Crystal & Symmetry & Case & Functional & Nearest-neighbor O-Te distance (charge state 0) [angstrom] & Nearest-neighbor O-Sb distance (charge state -2) [angstrom] \\
\hline
BiSbTe₃ & P2/m, #10 & interstitial O, atomically ordered alloy & DD-RSH-CAM & 1.92 & 2.03 \\